- hexagonal ReB<sub>2</sub> [P6<sub>3</sub>/mmc, #194], Ga<sub>B</sub> center, 1 in 16: PBEsol density of states within about 0.4 eV of the Fermi level 0.216 states/eV per atom
- HfTi<sub>4</sub>N<sub>5</sub> [C2/m, #12], v<sub>Ti</sub><sup>0</sup> center (site 1 of 2), 30-atom cell: rev-vdW-DF2 density of states within about 0.4 eV of the Fermi level 0.309 states/eV per atom